At the r2SCAN+rVV10 level, non-crystalline Ge–Sb–Te–S (16 at.% Ge, 9 at.% Sb, 25 at.% Te and 50 at.% S) (remark: a learned potential made the glass) shows a density ρ of 3.867 g/cm³, an E-modulus of 16.5 GPa, a mean coordination number (MCN) of 2.47, an average bond length of 2.411 Å and a ΔEf of -0.148 eV atom⁻¹.